Calculated properties

At the MS0 level, a (1 0 1)-oriented tetragonal Sr₂Sb₂Te surface (#139) (12.5 Å thick layer) shows an electron affinity of 2.62 eV.

At the mTASK level, a (1 0 0)-oriented orthorhombic ZrLi₂O₃ surface (#65) (6.3 Å thick layer) shows an electron affinity of 1.02 eV.

At the WC level, a sheet of GaSF (remark: doubtful) shows an electron affinity of 3.76 eV.

At the GGA-PBEsol level, a (1 0 0)-oriented monoclinic ordered CdS₀.₄Se₀.₆ surface (#5) (9.5 Å thick layer) shows an electron affinity of 4.72 eV.

At the HISS level, a sheet of rhombohedral Bi₂PbPo₄ (#166) (1L) shows an electron affinity of 4.37 eV.

According to r²SCAN, the (11-20) surface of In4GaAs3Sb2 (R3m) (6.6 Å film) has an electron affinity of 4.43 eV.

At the LDA level, a (0 0 1)-oriented pyrite-type GeN₂ surface (#205) (11.7 Å thick layer) shows an electron affinity of 4.02 eV.

At the N12-SX level, a (0 1 0)-oriented monoclinic TiRb₂Br₄I₂ surface (#12) (7.5 Å thick layer) shows an electron affinity of 4.21 eV.